Simulation summary

With r2SCAN on HSE06 geometries, we obtain for a Sr-on-Al substitution in aluminium nitride (charge 0, spin 1/2, about Cs symmetry, nucleus: Sr with 5 N at 2.28 to 2.95 Å, part of the defect, 2.28 Å from the atom with the most spin) a quadrupole coupling eQVzz/h of ⁸⁷Sr of 63.9 MHz and a net spin on the atom (in its Voronoi cell) of 0.054 electrons.